With HSE06, we obtain for Cd3TeSe2 (P3m1) a computed Eg of 0.85 eV.